formula & symmetry & method & result \\
\hline
ReYN$_2$ & Pnma & revTPSS & density ρ 10.79 g/cm^3; D(E$_F$) 0.14 per eV per atom \\
LaTlTe$_2$ & P6$_3$/mmc & r2SCAN+rVV10 & density ρ 6.61 g/cm^3; E$_{coh}$ 4.21 eV atom⁻¹ \\
iron fluorosulfate & P4/n & r2SCAN meta-GGA & density ρ 3.67 g/cm^3; ΔE vs. competing phases 11 meV per atom; E$_{coh}$ 4.55 eV atom⁻¹ \\
ZnSr$_2$O$_3$ & Immm & r2SCAN+U & density ρ 5.35 g/cm^3; ΔE vs. competing phases 90 meV per atom \\
AlZn$_{16}$Cd$_{15}$PTe$_{31}$ & Cm & r2SCAN meta-GGA & density ρ 5.59 g/cm^3; ΔE vs. competing phases 29 meV per atom; E$_{coh}$ 2.37 eV atom⁻¹ \\
SrLa$_{23}$V$_7$O$_{48}$C & Pm & HSE06 hybrid DFT & density ρ 5.80 g/cm^3; ΔE vs. competing phases 80 meV per atom \\
Na$_9$O$_7$P & I4/m & r2SCAN meta-GGA & density ρ 2.52 g/cm^3; E$_{coh}$ 3.72 eV atom⁻¹ \\
HfSc$_3$P$_4$ & Cmmm & r2SCAN meta-GGA & density ρ 4.92 g/cm^3; ΔE vs. competing phases -1 meV per atom; E$_{coh}$ 5.66 eV atom⁻¹; D(E$_F$) 0.20 per eV per atom \\
Ac3FeAl2O9 & C2/m & r2SCAN+U & density ρ 8.71 g/cm^3; ΔE vs. competing phases 8 meV per atom \\
MnFeVSb$_2$P$_6$O$_{24}$ & R3 & r2SCAN+U & density ρ 3.67 g/cm^3; ΔE vs. competing phases -1 meV per atom \\
KHg4Ga5Se6S6 & P1 & r2SCAN meta-GGA & density ρ 5.49 g/cm^3; ΔE vs. competing phases 34 meV per atom; E$_{coh}$ 2.91 eV atom⁻¹ \\
LiCuAl & P3m1 & GGA-PBEsol & density ρ 4.16 g/cm^3; ΔE vs. competing phases -1 meV per atom; D(E$_F$) 0.22 per eV per atom \\